Calculated properties

compound & symmetry & case & theory & remark & result \\
\hline
Ag$_2$GeSSe$_2$(100) slab & Cmc2$_1$, no. 36 & 18.2 Å slab & HSE & - & calculated band gap 1.50 eV \\
ScAgGe & P-6m2 & - & r²SCAN+SOC & - & density of states within about 0.4 eV of the Fermi energy 0.327 states/eV per atom \\
CuAlF6 & R-3 & (11-20) surface, 9.7 Å film & r²SCAN & - & E$_{surf}$ 0.97 J/m^2 \\
Mo2V2S5Te3 & P3m1 & neutral Mo vacancy (next to 6 S), 36-atom cell, from the pure elements & HSE & doubtful: it includes the strain energy of another functional's geometry & defect formation energy 5.97 eV \\
Sc$_2$As(001) slab & P4/nmm, no. 129 & 14.8 Å slab & HSE & - & work function φ 2.44 eV \\
Hf$_3$GeO$_8$ & P2, no. 3 & - & GGA-PBEsol & - & energy at which optical absorption first reaches 10 per micrometre 4.657 eV; spectral reflectance at 589 nm 15.08 %; refractive index at 589 nm 2.269; Im(ñ) at 589 nm 0.000; refractive index at 193 nm 2.817; Im(ñ) at 193 nm 1.319 \\
TaNb2Mo3 & Amm2 & (010) surface, 8.0 Å film & r²SCAN+SOC & - & density of states within about 0.2 eV of the Fermi energy 0.937 states/eV per atom \\
Ag$_2$RhMg$_3$(10$\bar{1}$0) slab & P$\bar{3}$m1, no. 164 & 3.9 Å slab & r²SCAN+D3(BJ)-ATM & doubtful & work function φ 3.29 eV \\
Sn2Ge2S3Se5 & P3m1 & Al substituting for Sn (next to 6 Se), 1 in 6 & rVV10 & doubtful: it relaxed to a cell whose proportions differ from the given one's by over 8% & substitution energy E$_{sub}$ -0.79 eV \\
Ta2S & - & V substituting for Ta (13-fold site) in a sheet, 6.25% V & GGA-PBEsol & doubtful & work function φ 4.03 eV \\
AlZnCuBa & R3m, no. 160 & neutral missing copper atom, 32-atom cell, chemical potentials of the pure elements & r²SCAN+D3(BJ) & - & defect formation energy 0.77 eV \\
ordered HfSSe$_{0.5}$Te$_{0.5}$ & P1, no. 1 & substitutional phosphorus on the sulfur site (site 2 of 4), sublattice concentration 1/8 & HISS & - & density of states within about 0.4 eV of the Fermi energy 0.169 states/eV per atom \\
ZrCaO$_3$ & Cmcm, no. 63 & - & r²SCAN+D3(BJ) & - & hole effective mass (harmonic mean over directions) 0.990 m0 \\
Bi$_3$La$_6$SbTe$_2$ & C2/m, no. 12 & neutral missing lanthanum atom (next to 3 Bi and 3 Te), 36-atom supercell & r²SCAN & - & density of states within about 0.4 eV of the Fermi energy 0.268 states/eV per atom \\
AlZnY$_2$ & Fm$\bar{3}$m, no. 225 & - & GGA-PBEsol & - & volume per atom 22.4 Å³/atom \\
ZnCaBaP$_2$ & Cmc2$_1$, no. 36 & - & HSE & - & volume per atom 25.0 Å³/atom \\
PtSnSe$_4$ & P$\bar{3}$m1, no. 164 & neutral missing tin atom, 24-atom cell, chemical potentials of the pure elements & r²SCAN+rVV10 & doubtful: it includes the strain energy of another functional's geometry & defect formation energy 3.55 eV \\
CsBiN & C2/m & - & r²SCAN & - & unit-cell parameter a 9.465 Å; b 5.489 Å; lattice constant c 9.152 Å \\
ZrSc$_3$O & Pm$\bar{3}$m, no. 221 & neutral missing scandium atom, 40-atom supercell & HSE & - & density of states within about 0.4 eV of the Fermi energy 1.081 states/eV per atom \\
Rh$_2$LaB$_2$N & I4/mmm, no. 139 & - & GGA-PBEsol & without LO-TO splitting & maximum zone-center phonon frequency (no LO-TO splitting) 1159 cm⁻¹ \\
Ga7AlP3As5 & Cm & Bi substituting for As (site 4 of 5), 1 in 10 & optB88-vdW & - & calculated largest energy gap near the Fermi level 0.436 eV; calculated HOMO-LUMO gap 0.436 eV \\
FrCrSe2 & R-3m & - & GGA-PBEsol & doubtful & m$_e$* 0.29 m0 \\
Ag$_2$NaCl$_3$(100) slab & I4/mmm, no. 139 & 7.8 Å slab & HSE & - & E$_{surf}$ 0.27 J/m^2 \\
Al$_3$Cu$_2$Rh & P$\bar{3}$m1, no. 164 & neutral nitrogen interstitial defect, 36-atom supercell & r²SCAN & - & largest host-atom relaxation distance 0.434 Å \\
Zr4PtCu & P4/mmm & Al substituting for Pt, 1 in 4 & GGA-PBEsol & - & substitution energy E$_{sub}$ 1.74 eV \\
Mo2RuNi & I4/mmm & (100) surface, 7.6 Å film & r²SCAN & - & work function φ 4.45 eV \\
InTi$_3$S$_6$ & R$\bar{3}$, no. 148 & neutral missing indium atom, 40-atom cell, chemical potentials of the pure elements & PET-MAD-S 1.6 (machine-learned potential) & - & defect formation energy 0.54 eV \\
Co$_2$Y$_7$Te$_2$ & Imm2, no. 44 & substitutional sulfur on the tellurium site (8-fold site), sublattice concentration 1/6 & r²SCAN+rVV10+SOC & doubtful: it includes the strain energy of another functional's geometry & substitution energy E$_{sub}$ -0.86 eV \\
Ga$_5$Co$_4$Rh & P4/mmm, no. 123 & neutral missing gallium atom (site 3 of 3), 40-atom cell, chemical potentials of the pure elements & r²SCAN+rVV10 & doubtful: it includes the strain energy of another functional's geometry & defect formation energy 2.34 eV \\
Ta2NbVN4 & Pmm2 & O substituting for N (next to 1 Nb, 3 Ta and 2 V), 1 in 16 & MS1 & - & density of states within about 0.4 eV of the Fermi energy 0.127 states/eV per atom \\
Nb$_2$Ti$_2$CN$_3$ & P4/mmm, no. 123 & - & r²SCAN+D3(BJ) & - & density of states within about 0.2 eV of the Fermi energy 0.410 states/eV per atom \\
V$_{11}$Ti$_2$ & R$\bar{3}$m, no. 166 & neutral missing titanium atom, 52-atom supercell & r²SCAN & - & avg. 1NN radial relaxation around the defect (+ outward, − inward) 0.014 Å; largest host-atom relaxation distance 0.178 Å \\